DFT results

AM05 predicts that NaPbRhH6 (F-43m) has a m_e* of 0.47 m_e.
rSCAN gives Cs2NaYbCl6 (Fm-3m) (+1.2% biaxial strain in the (001) plane) a m_e* of 1.34 m_e.
GGA-PBEsol gives Hf4CrC2Te (P-6m2, no. 187) a total magnetic moment per atom of 0.31 μ_B/atom.
DFT-LDA gives MgCd3S3Te (P3m1, no. 156) (remark: doubtful: it includes the strain energy of another functional's geometry) a formation energy per atom of -0.75 eV atom⁻¹.